Relaxed structures from a DFT study of Zn on Ga's site in GaAl3P4 (P-43m)

They can include metastable forms and reference structures, such as a clean host or a free molecule. Learned potentials proposed many of the starting structures, and made any amorphous part.

A periodic cell (Al18Ga5P24Zn, charge -1), relaxed in r2SCAN:
48
Lattice="-5.4726 -5.4726 5.4726 -5.4726 5.4726 5.4726 -5.4726 0 -10.9453" pbc="T T T"
P -6.838 1.366 -6.848
Al -8.22 -2.745 -5.458
Ga -5.471 -0.001 -5.484
Al -8.219 2.744 -5.502
P -9.573 -4.097 -4.102
P -6.839 -1.364 -4.104
P -9.577 1.375 -4.108
Al -10.928 -2.745 -2.751
Al -5.469 -2.729 -2.735
Al -8.211 0.009 -2.743
Al -2.723 0.026 -2.73
Al -10.97 2.744 -2.748
P -6.838 -4.1 -1.365
P -9.575 -1.362 -1.371
P -4.094 -1.368 -1.373
P -12.318 1.366 -1.367
P -6.84 1.373 -1.371
P -9.572 4.102 -1.379
Al -8.208 -2.727 -0.002
Ga -10.951 -0.001 -0.002
Ga -5.462 0.001 -0.005
Al -8.208 2.745 -0.003
P -9.579 -4.1 1.36
P -12.321 -1.369 1.367
P -6.838 -1.361 1.364
P -9.577 1.373 1.365
P -4.095 1.366 1.361
P -6.842 4.102 1.372
Al -10.947 -2.73 2.729
Al -5.487 -2.746 2.744
Al -13.691 0.026 2.723
Al -8.204 0.008 2.736
Al -2.722 -0.024 2.722
Al -5.446 2.742 2.741
P -6.843 -4.097 4.096
P -9.576 -1.364 4.098
P -4.103 -1.37 4.101
P -6.839 1.374 4.102
P -4.104 4.101 4.099
Zn -5.47 -5.467 5.468
Al -8.194 -2.744 5.451
Ga -10.944 -0.001 5.476
Ga -5.472 -0.008 5.469
Al -8.196 2.744 5.496
P -6.841 -1.369 6.839
P -9.577 1.365 6.841
P -6.837 4.103 6.837
Al -8.22 -0.022 8.218

A periodic cell (Al18Ga5P24Zn, charge +1), relaxed in r2SCAN with forces of up to 0.15 eV/Å left:
48
Lattice="-5.4726 -5.4726 5.4726 -5.4726 5.4726 5.4726 -5.4726 0 -10.9453" pbc="T T T"
P -6.891 1.381 -6.867
Al -8.12 -2.764 -5.577
Ga -5.49 0.003 -5.51
Ga -10.953 -0.011 -5.419
Al -8.136 2.814 -5.385
P -9.389 -4.455 -4.459
P -6.833 -1.395 -4.141
P -9.537 1.384 -4.136
P -4.117 1.352 -4.147
Al -10.978 -2.859 -2.852
Al -8.185 -0.013 -2.781
Al -10.869 2.785 -2.785
Al -2.803 0.023 -2.733
Al -13.633 0.11 -2.65
Al -5.405 2.687 -2.706
P -9.543 -1.468 -1.495
P -4.126 -1.373 -1.361
P -12.146 1.406 -1.413
P -6.848 1.364 -1.378
P -9.541 4.146 -1.4
P -14.882 -0.803 -0.794
Ga -10.878 -0.059 -0.058
Al -8.207 -2.752 -0.025
Ga -5.515 -0.003 0.001
Zn -0.534 -0.023 -0.023
Al -8.217 2.741 -0.026
P -9.549 1.351 1.335
P -12.153 -1.409 1.403
P -6.866 -1.368 1.365
P -4.121 1.391 1.405
P -6.883 4.149 1.371
P -1.497 -1.419 1.479
Al -5.713 2.594 2.614
Al -5.517 -2.738 2.745
Al -13.564 -0.072 2.705
Al -8.22 -0.003 2.74
Al -10.931 2.723 2.705
Al -2.825 -0.026 2.804
P -6.987 -4.009 4.058
P -9.602 -1.34 4.12
P -12.306 1.379 4.079
P -4.161 -1.403 4.154
P -6.886 1.365 4.187
Al -8.268 -2.679 5.485
Ga -10.96 0.014 5.465
Al -8.286 2.735 5.535
P -6.885 -1.372 6.886
P -9.618 1.339 6.886

A periodic cell (Al18Ga5P24Zn, atomic moments summing to 0.5 μB), relaxed in r2SCAN:
48
Lattice="-5.4726 -5.4726 5.4726 -5.4726 5.4726 5.4726 -5.4726 0 -10.9453" pbc="T T T"
Al -8.194 -0.018 -8.22
P -6.83 1.363 -6.846
Al -8.205 -2.728 -5.479
Ga -5.462 -0.005 -5.475
Al -8.212 2.728 -5.498
P -9.579 -4.066 -4.116
P -6.837 -1.36 -4.102
P -9.577 1.377 -4.108
Al -10.95 -2.731 -2.745
Al -8.207 0.011 -2.743
Al -2.714 0 -2.717
Al -10.967 2.734 -2.748
Al -5.478 2.739 -2.741
P -6.852 -4.095 -1.38
P -15.037 -1.372 -1.374
P -9.571 -1.359 -1.374
P -4.095 -1.372 -1.368
P -12.32 1.365 -1.369
P -6.836 1.374 -1.365
P -9.578 4.101 -1.379
Al -8.207 -2.728 -0.002
Ga -10.953 -0.004 -0.006
Ga -5.46 -0.001 -0.003
Al -8.208 2.74 -0.003
P -9.564 -4.095 1.374
P -12.32 -1.372 1.36
P -6.84 -1.357 1.367
P -1.375 -1.371 1.367
P -9.579 1.373 1.359
P -4.094 1.366 1.365
P -6.837 4.101 1.375
Al -5.466 -2.731 2.737
Al -13.701 -0.002 2.712
Al -8.208 0.01 2.736
Al -10.938 2.74 2.734
Al -5.45 2.732 2.744
P -6.834 -4.066 4.111
P -9.58 -1.361 4.094
P -4.101 -1.356 4.101
P -6.841 1.377 4.104
Al -8.21 -2.729 5.471
Ga -10.952 -0.007 5.468
Ga -5.471 -0.002 5.469
Al -8.203 2.731 5.494
Zn -5.47 5.423 5.466
P -6.843 -1.355 6.838
P -9.587 1.362 6.839
Al -8.22 -0.016 8.213

A periodic cell (Al36Ga11P48Zn, charge -1), relaxed in r2SCAN:
96
Lattice="5.4726 10.9453 5.4726 5.4726 5.4726 -10.9453 -5.4726 10.9453 -5.4726" pbc="T T T"
P 1.367 15.046 -12.323
Al 2.731 13.682 -10.952
Ga -0.001 16.416 -10.955
Al 2.737 19.154 -10.948
P 4.103 9.568 -9.578
P 1.371 12.312 -9.577
P -1.368 15.047 -9.579
P 4.107 15.042 -9.58
P 1.371 17.786 -9.575
P 4.106 20.52 -9.577
Al 5.495 8.193 -8.223
Al 2.738 10.934 -8.215
Al -0.004 13.672 -8.209
Al 5.481 13.682 -8.203
Al 2.74 16.41 -8.213
Al 5.479 19.153 -8.209
Al 2.738 21.887 -8.207
Al 5.446 24.635 -8.222
P 4.099 6.841 -6.852
P 1.368 9.574 -6.842
P 6.838 9.579 -6.839
P -1.378 12.314 -6.847
P 4.099 12.313 -6.846
P 1.368 15.046 -6.847
P 6.851 15.045 -6.84
P 4.103 17.784 -6.846
P 1.369 20.518 -6.841
P 6.842 20.523 -6.84
P 4.102 23.255 -6.837
Al 2.737 8.199 -5.477
Ga -0.009 10.943 -5.474
Ga 5.473 10.944 -5.47
Al -2.75 13.665 -5.451
Al 2.736 13.679 -5.473
Ga 0.003 16.417 -5.472
Ga 5.482 16.415 -5.473
Al 8.222 19.136 -5.495
Al 2.743 19.153 -5.47
Ga 5.472 21.886 -5.477
Al 8.222 13.69 -5.444
P 1.368 6.839 -4.102
P -1.377 9.574 -4.107
P 4.099 9.573 -4.105
P -4.104 12.314 -4.104
P 1.37 12.313 -4.102
P 6.836 12.308 -4.099
P 4.105 15.046 -4.105
P 9.576 15.046 -4.103
P -1.366 15.051 -4.109
P 1.375 17.781 -4.111
P 6.851 17.783 -4.101
P 4.113 20.521 -4.107
Al -2.752 10.964 -2.752
Al 2.731 5.462 -2.735
Al -0.007 8.209 -2.743
Al 5.473 8.207 -2.737
Al 2.733 10.938 -2.733
Al -0.003 13.682 -2.736
Al 5.476 13.68 -2.73
Al -2.729 16.416 -2.73
Al 2.739 16.415 -2.735
Al 8.221 16.386 -2.748
Al 5.476 19.145 -2.742
Al 0.029 19.162 -2.724
Al 2.725 21.859 -2.725
P 1.368 4.095 -1.37
P -1.373 6.841 -1.374
P 4.1 6.84 -1.374
P 1.366 9.569 -1.367
P -1.37 12.313 -1.37
P 4.099 12.313 -1.371
P 1.369 15.047 -1.368
P 6.839 15.048 -1.36
P -1.371 17.797 -1.372
P 4.109 17.783 -1.372
P 1.37 20.519 -1.37
Ga -0.001 5.465 -0.001
Al 2.743 8.209 0.008
Ga 0 10.95 0
Ga 5.472 10.943 0.009
Al 2.737 13.681 0.006
Al 8.203 13.672 0.003
Ga 0 16.428 0
Ga 5.468 16.413 -0.001
Al 2.724 19.162 -0.027
Zn 0 21.885 -0.001
P 1.371 6.84 1.371
P 4.106 9.573 1.377
P 1.369 12.31 1.368
P 6.844 12.31 1.378
P 4.106 15.051 1.368
P 1.37 17.795 1.37
Al 5.45 13.664 2.749
Al 2.73 16.414 2.729
Al 2.752 10.964 2.752
P 4.103 12.313 4.103

A periodic cell (Al36Ga11P48Zn, atomic moments summing to 0.6 μB), relaxed in r2SCAN:
96
Lattice="5.4726 10.9453 5.4726 5.4726 5.4726 -10.9453 -5.4726 10.9453 -5.4726" pbc="T T T"
P 1.367 17.776 -15.048
P 1.37 15.043 -12.318
Ga 0.002 16.416 -10.952
Ga 0.001 10.943 -10.944
Al 2.734 13.684 -10.946
Al 2.74 19.152 -10.947
P 4.11 9.565 -9.583
P 1.369 12.31 -9.574
P -1.369 15.045 -9.574
P 4.108 15.047 -9.58
P 1.37 17.784 -9.576
P 4.103 20.52 -9.574
Al 0.005 8.207 -8.213
Al 5.498 8.197 -8.224
Al 2.741 10.935 -8.216
Al -0.005 13.676 -8.204
Al 5.476 13.684 -8.206
Al 2.737 16.412 -8.211
Al 5.476 19.152 -8.211
Al 2.736 21.889 -8.207
Al 5.458 24.632 -8.216
P 4.105 6.838 -6.849
P 1.37 9.573 -6.842
P 6.841 9.571 -6.839
P -1.378 12.309 -6.838
P 4.101 12.309 -6.847
P 1.368 15.044 -6.843
P 6.847 15.045 -6.844
P 4.101 17.785 -6.845
P 9.577 17.778 -6.839
P 1.365 20.516 -6.841
P 6.84 20.518 -6.84
P 4.101 23.252 -6.832
Al 2.734 2.735 -5.468
Ga 0 5.472 -5.472
Al 2.74 8.205 -5.477
Ga -0.005 10.944 -5.469
Ga 5.473 10.941 -5.477
Al 2.735 13.678 -5.473
Al 8.216 13.685 -5.459
Ga -0.004 16.413 -5.472
Ga 5.477 16.416 -5.477
Al 8.223 19.143 -5.494
Al 2.736 19.153 -5.469
Al -2.752 13.669 -5.446
P 1.372 6.837 -4.103
P -1.374 9.572 -4.104
P 4.102 9.573 -4.104
P 1.37 12.312 -4.101
P 6.833 12.304 -4.104
P -1.368 15.044 -4.103
P 4.104 15.045 -4.107
P 9.581 15.027 -4.11
P 1.368 17.776 -4.112
P 6.848 17.779 -4.108
P 4.102 20.518 -4.101
Al -2.751 10.967 -2.75
Al 8.229 16.403 -2.755
Al 2.729 5.462 -2.73
Al -0.002 8.212 -2.74
Al 5.471 8.205 -2.737
Al 2.734 10.94 -2.733
Al -0.003 13.679 -2.732
Al 5.474 13.681 -2.736
Al -2.732 16.414 -2.731
Al 2.738 16.417 -2.736
Al 0.015 19.158 -2.728
Al 2.716 21.876 -2.716
P 1.362 4.092 -1.362
P -1.374 6.842 -1.374
P 4.098 6.836 -1.371
P 1.364 9.574 -1.365
P -1.372 12.308 -1.371
P 4.101 12.312 -1.37
P 1.37 15.046 -1.37
P 6.843 15.045 -1.369
P -1.371 17.785 -1.372
P 4.113 17.78 -1.372
P 1.362 20.5 -1.363
Zn 0.002 0.008 0.001
Ga 0 5.478 0.001
Al 2.738 8.211 0.003
Ga 5.469 10.943 0.006
Ga 0 10.958 0.001
Al 2.733 13.68 0.004
Ga 0 16.421 0
Al 2.729 19.158 -0.014
P 1.373 6.84 1.373
P 4.101 9.57 1.375
P 1.372 12.308 1.372
P 6.837 12.308 1.375
P 4.106 15.044 1.367
P 1.369 17.785 1.37
Al 2.733 16.416 2.732
Al 2.753 10.968 2.753
Al 5.451 13.669 2.752

A periodic cell (Al18Ga5P24Zn, net moment 1 μB), relaxed in HSE06 with forces of up to 0.11 eV/Å left:
48
Lattice="-5.4726 -5.4726 5.4726 -5.4726 5.4726 5.4726 -5.4726 0 -10.9453" pbc="T T T"
Al -8.193 -0.014 -8.219
P -6.828 1.362 -6.843
Al -8.197 -2.717 -5.486
Ga -5.448 -0.003 -5.481
Al -8.213 2.726 -5.499
P -9.573 -4.046 -4.113
P -6.832 -1.352 -4.107
P -9.573 1.375 -4.106
Al -10.96 -2.723 -2.74
Al -5.472 -2.733 -2.742
Al -8.212 0.005 -2.741
Al -2.711 -0.007 -2.709
Al -10.967 2.73 -2.749
P -6.86 -4.099 -1.388
P -15.03 -1.378 -1.379
P -9.578 -1.36 -1.366
P -4.095 -1.383 -1.369
P -12.323 1.364 -1.372
P -6.838 1.372 -1.373
P -9.573 4.091 -1.383
Al -8.207 -2.729 -0.003
Ga -10.959 0.003 0.001
Ga -5.456 0.003 -0.012
Al -8.207 2.733 -0.002
P -9.556 -4.098 1.38
P -12.318 -1.382 1.361
P -6.836 -1.358 1.359
P -1.383 -1.38 1.376
P -9.577 1.371 1.368
P -4.093 1.364 1.364
P -6.842 4.094 1.378
Al -10.944 -2.734 2.735
Al -5.46 -2.722 2.734
Al -13.703 -0.013 2.704
Al -8.203 0.006 2.735
Al -5.449 2.731 2.742
P -6.838 -4.046 4.111
P -9.584 -1.353 4.099
P -4.099 -1.352 4.1
P -6.841 1.377 4.1
Al -8.218 -2.717 5.477
Ga -10.963 -0.003 5.473
Ga -5.471 0.004 5.468
Al -8.201 2.728 5.495
Zn -5.474 5.408 5.467
P -6.842 -1.351 6.836
P -9.59 1.363 6.839
Al -8.221 -0.014 8.211

A periodic cell (Al18Ga5P24Zn, charge -1), relaxed in HSE06:
48
Lattice="-5.4726 -5.4726 5.4726 -5.4726 5.4726 5.4726 -5.4726 0 -10.9453" pbc="T T T"
P -6.839 1.365 -6.859
Al -8.22 -2.742 -5.452
Ga -5.466 0.005 -5.495
Al -8.216 2.74 -5.505
P -9.572 -4.095 -4.101
P -6.83 -1.357 -4.111
P -9.573 1.377 -4.106
Al -10.924 -2.742 -2.751
Al -5.474 -2.728 -2.733
Al -13.686 -0.026 -2.728
Al -8.212 0.003 -2.745
Al -2.721 0.029 -2.73
Al -10.973 2.737 -2.746
P -6.838 -4.102 -1.363
P -9.58 -1.356 -1.364
P -4.086 -1.373 -1.379
P -12.323 1.365 -1.361
P -6.841 1.376 -1.38
P -9.57 4.096 -1.384
Al -8.207 -2.726 -0.003
Ga -10.956 0.004 0.008
Ga -5.459 0.002 -0.017
Al -8.208 2.742 -0.003
P -9.576 -4.101 1.358
P -12.329 -1.371 1.372
P -6.836 -1.355 1.357
P -9.574 1.375 1.374
P -4.095 1.365 1.354
P -6.844 4.097 1.378
Al -10.942 -2.727 2.726
Al -5.492 -2.74 2.744
Al -13.694 0.029 2.724
Al -8.203 0.004 2.739
Al -2.729 -0.024 2.72
Al -5.442 2.739 2.74
P -6.843 -4.094 4.094
P -9.584 -1.359 4.105
P -4.103 -1.372 4.102
P -6.841 1.378 4.1
P -4.096 4.095 4.094
Al -8.195 -2.743 5.447
Ga -10.947 0.004 5.488
Ga -5.47 -0.003 5.468
Al -8.2 2.74 5.5
Zn -5.472 5.47 5.469
P -6.836 -1.372 6.835
P -6.846 4.093 6.847
P -9.576 1.366 6.854

A periodic cell (Al18Ga5P24Zn, net moment 1 μB), relaxed in HSE06:
48
Lattice="-5.4726 -5.4726 5.4726 -5.4726 5.4726 5.4726 -5.4726 0 -10.9453" pbc="T T T"
P -6.832 1.372 -6.849
Al -8.215 -2.743 -5.46
Ga -5.47 -0.005 -5.49
Al -8.196 2.745 -5.49
P -9.575 -4.104 -4.071
P -6.837 -1.367 -4.111
P -9.556 1.37 -4.115
Al -2.741 0.015 -2.752
Al -10.933 -2.727 -2.741
Al -5.478 -2.737 -2.743
Al -13.676 -0.024 -2.735
Al -8.203 -0.001 -2.74
Al -10.898 2.732 -2.733
P -6.833 -4.097 -1.362
P -9.576 -1.356 -1.368
P -4.107 -1.367 -1.392
P -12.322 1.378 -1.378
P -6.838 1.374 -1.38
P -9.551 4.107 -1.371
Zn -16.32 0.079 -0.089
Al -8.211 -2.731 -0.007
Ga -10.937 0.01 0.003
Ga -5.473 -0.006 -0.012
Al -8.195 2.737 0.001
P -9.582 -4.102 1.352
P -12.312 -1.362 1.368
P -6.842 -1.37 1.365
P -1.429 -1.419 1.423
P -9.567 1.379 1.372
P -4.113 1.371 1.35
P -6.839 4.111 1.371
Al -10.937 -2.729 2.728
Al -5.489 -2.748 2.745
Al -13.666 0.02 2.735
Al -8.205 0.001 2.733
Al -2.756 0.034 2.743
Al -5.458 2.744 2.727
P -6.884 -4.112 4.107
P -9.578 -1.356 4.102
P -4.105 -1.382 4.102
P -6.833 1.372 4.091
P -4.095 4.076 4.096
Al -8.22 2.73 5.433
Al -8.212 -2.728 5.462
Ga -10.941 0.008 5.473
Ga -5.47 0.003 5.471
P -6.834 -1.369 6.832
P -9.566 1.372 6.86

A periodic cell (Al18Ga5P24Zn, charge +1), relaxed in HSE06 with forces of up to 0.15 eV/Å left:
48
Lattice="-5.4726 -5.4726 5.4726 -5.4726 5.4726 5.4726 -5.4726 0 -10.9453" pbc="T T T"
P -6.899 1.407 -6.867
P -9.634 -1.406 -6.78
Al -8.097 -2.754 -5.569
Ga -5.488 0.022 -5.522
Ga -10.954 -0.02 -5.41
Al -8.134 2.851 -5.376
P -9.324 -4.459 -4.468
P -4.107 1.349 -4.154
P -6.823 -1.375 -4.144
P -9.532 1.394 -4.15
P -12.371 -1.362 -4.031
Al -10.983 -2.85 -2.85
Al -8.191 -0.008 -2.789
Al -10.852 2.795 -2.793
Al -2.808 0.022 -2.728
Al -5.393 2.676 -2.7
Al -13.635 0.13 -2.609
P -9.549 -1.478 -1.508
P -6.821 -4.084 -1.381
P -4.124 -1.389 -1.366
P -12.12 1.426 -1.411
P -6.855 1.363 -1.387
P -9.535 4.168 -1.415
P -14.835 -0.685 -0.676
Ga -10.867 -0.058 -0.063
Zn -0.58 -0.072 -0.064
Al -8.203 -2.745 -0.024
Ga -5.516 -0.023 -0.025
Al -8.236 2.747 -0.047
P -9.547 1.349 1.334
P -12.129 -1.408 1.417
P -6.859 -1.371 1.368
P -4.118 1.357 1.384
P -6.901 4.14 1.362
P -1.517 -1.442 1.499
Al -5.804 2.467 2.501
Al -5.513 -2.739 2.749
Al -13.536 -0.054 2.705
Al -8.234 -0.022 2.741
Al -10.933 2.724 2.695
Al -2.824 -0.028 2.818
P -7.007 -3.988 4.048
P -9.606 -1.347 4.13
P -6.901 1.342 4.189
Al -8.268 -2.672 5.499
Ga -10.963 0.01 5.473
Al -8.299 2.724 5.544
P -9.62 1.325 6.898

A periodic cell (Al18Ga5P24Zn, net moment 1 μB), relaxed in DD-RSH-CAM with forces of up to 0.12 eV/Å left:
48
Lattice="-5.4726 -5.4726 5.4726 -5.4726 5.4726 5.4726 -5.4726 0 -10.9453" pbc="T T T"
Al -8.195 -0.016 -8.217
P -6.83 1.363 -6.846
Al -8.194 -2.715 -5.487
Ga -5.447 -0.004 -5.481
Al -8.212 2.725 -5.499
P -9.56 -4.034 -4.098
P -6.834 -1.354 -4.104
P -9.57 1.378 -4.103
Al -10.961 -2.72 -2.737
Al -5.472 -2.733 -2.743
Al -8.212 0.005 -2.742
Al -2.714 -0.008 -2.713
Al -10.967 2.728 -2.747
P -6.861 -4.095 -1.389
P -15.023 -1.386 -1.387
P -9.574 -1.361 -1.367
P -4.092 -1.387 -1.372
P -12.326 1.364 -1.374
P -6.84 1.374 -1.375
P -9.57 4.086 -1.385
Al -8.207 -2.728 -0.003
Ga -10.96 0.002 0.003
Ga -5.455 0.002 -0.013
Al -8.207 2.732 -0.002
P -9.555 -4.094 1.381
P -12.32 -1.387 1.364
P -6.84 -1.359 1.361
P -1.39 -1.388 1.384
P -9.575 1.373 1.37
P -4.09 1.365 1.367
P -6.846 4.09 1.381
Al -10.944 -2.734 2.736
Al -5.459 -2.719 2.731
Al -13.699 -0.015 2.708
Al -8.203 0.006 2.735
Al -5.449 2.73 2.74
P -6.851 -4.035 4.097
P -9.583 -1.354 4.095
P -4.098 -1.354 4.099
P -6.845 1.38 4.097
Al -8.22 -2.715 5.477
Ga -10.965 -0.005 5.474
Ga -5.471 0.005 5.468
Al -8.202 2.726 5.495
Zn -5.473 5.414 5.467
P -6.844 -1.354 6.838
P -9.588 1.364 6.842
Al -8.22 -0.016 8.209

A periodic cell (Al18Ga5P24Zn, charge -1), relaxed in DD-RSH-CAM:
48
Lattice="-5.4726 -5.4726 5.4726 -5.4726 5.4726 5.4726 -5.4726 0 -10.9453" pbc="T T T"
P -6.841 1.367 -6.863
Al -8.217 -2.739 -5.452
Ga -5.465 0.004 -5.496
Al -8.213 2.737 -5.505
P -9.563 -4.086 -4.092
P -6.831 -1.358 -4.108
P -9.571 1.38 -4.103
Al -10.924 -2.739 -2.748
Al -5.474 -2.728 -2.733
Al -13.684 -0.026 -2.731
Al -8.211 0.004 -2.744
Al -2.724 0.029 -2.733
Al -10.973 2.734 -2.743
P -6.839 -4.099 -1.364
P -9.577 -1.357 -1.364
P -4.083 -1.376 -1.382
P -12.326 1.367 -1.362
P -6.844 1.379 -1.383
P -9.567 4.092 -1.387
Al -8.207 -2.725 -0.003
Ga -10.957 0.003 0.01
Ga -5.459 0.002 -0.019
Al -8.208 2.742 -0.003
P -9.575 -4.098 1.359
P -12.332 -1.375 1.375
P -6.839 -1.355 1.358
P -9.572 1.378 1.377
P -4.092 1.367 1.356
P -6.848 4.093 1.381
Al -10.943 -2.727 2.726
Al -5.492 -2.738 2.741
Al -13.691 0.029 2.727
Al -8.204 0.004 2.739
Al -2.731 -0.025 2.722
Al -5.442 2.736 2.737
P -6.852 -4.085 4.085
P -9.583 -1.36 4.102
P -4.102 -1.375 4.101
P -6.843 1.381 4.097
P -4.088 4.086 4.085
Al -8.197 -2.74 5.447
Ga -10.948 0.004 5.489
Ga -5.47 -0.002 5.468
Al -8.202 2.737 5.499
Zn -5.471 5.47 5.469
P -6.838 -1.375 6.836
P -9.575 1.367 6.857
P -6.854 4.084 6.855

A periodic cell (Al18Ga5P24Zn, net moment 1 μB), relaxed in DD-RSH-CAM:
48
Lattice="-5.4726 -5.4726 5.4726 -5.4726 5.4726 5.4726 -5.4726 0 -10.9453" pbc="T T T"
P -6.832 1.374 -6.852
Al -8.213 -2.741 -5.459
Ga -5.469 -0.005 -5.49
Al -8.194 2.744 -5.491
P -9.567 -4.096 -4.062
P -6.838 -1.368 -4.108
P -9.552 1.372 -4.113
Al -2.743 0.015 -2.755
Al -10.932 -2.725 -2.739
Al -5.478 -2.738 -2.743
Al -13.674 -0.025 -2.737
Al -8.203 -0.001 -2.739
Al -10.894 2.729 -2.73
P -6.834 -4.094 -1.363
P -9.573 -1.357 -1.369
P -4.105 -1.37 -1.396
P -12.326 1.381 -1.381
P -6.841 1.377 -1.383
P -9.546 4.104 -1.373
Zn -16.325 0.075 -0.084
Al -8.211 -2.731 -0.007
Ga -10.937 0.011 0.004
Ga -5.474 -0.006 -0.013
Al -8.195 2.737 0.001
P -9.581 -4.098 1.353
P -12.315 -1.364 1.37
P -6.846 -1.371 1.366
P -1.444 -1.434 1.437
P -9.565 1.382 1.375
P -4.111 1.374 1.351
P -6.841 4.108 1.373
Al -10.938 -2.728 2.728
Al -5.491 -2.745 2.743
Al -13.663 0.02 2.737
Al -8.206 0.001 2.732
Al -2.759 0.037 2.746
Al -5.457 2.743 2.725
P -6.893 -4.103 4.098
P -9.578 -1.357 4.099
P -4.102 -1.386 4.099
P -6.835 1.374 4.087
P -4.086 4.068 4.088
Al -8.223 2.726 5.429
Al -8.214 -2.725 5.462
Ga -10.941 0.009 5.475
Ga -5.469 0.003 5.47
P -6.834 -1.372 6.832
P -9.563 1.375 6.864

A periodic cell (Al18Ga5P24Zn, charge +1), relaxed in DD-RSH-CAM with forces of up to 0.17 eV/Å left:
48
Lattice="-5.4726 -5.4726 5.4726 -5.4726 5.4726 5.4726 -5.4726 0 -10.9453" pbc="T T T"
P -6.898 1.404 -6.875
P -9.634 -1.41 -6.78
Al -8.098 -2.759 -5.574
Ga -5.489 0.019 -5.523
Ga -10.956 -0.017 -5.408
Al -8.129 2.844 -5.384
P -9.33 -4.462 -4.47
P -4.108 1.353 -4.152
P -6.825 -1.384 -4.143
P -9.526 1.395 -4.148
P -12.369 -1.369 -4.032
Al -10.973 -2.86 -2.859
Al -8.187 -0.01 -2.791
Al -10.849 2.791 -2.792
Al -2.808 0.023 -2.732
Al -5.394 2.677 -2.7
Al -13.632 0.121 -2.615
P -9.542 -1.481 -1.514
P -6.828 -4.08 -1.389
P -4.119 -1.386 -1.366
P -12.122 1.422 -1.416
P -6.857 1.368 -1.389
P -9.532 4.162 -1.417
P -14.841 -0.715 -0.705
Ga -10.868 -0.063 -0.062
Zn -0.599 -0.06 -0.051
Al -8.203 -2.745 -0.025
Ga -5.517 -0.015 -0.018
Al -8.231 2.747 -0.043
P -9.542 1.351 1.335
P -12.134 -1.414 1.417
P -6.864 -1.371 1.37
P -4.115 1.37 1.393
P -6.9 4.139 1.369
P -1.529 -1.457 1.515
Al -5.774 2.505 2.538
Al -5.512 -2.736 2.747
Al -13.539 -0.058 2.703
Al -8.229 -0.016 2.744
Al -10.929 2.723 2.697
Al -2.829 -0.029 2.821
P -7.019 -3.973 4.034
P -9.607 -1.345 4.127
P -6.901 1.353 4.189
Al -8.271 -2.666 5.498
Ga -10.968 0.013 5.472
Al -8.301 2.721 5.546
P -9.62 1.325 6.902
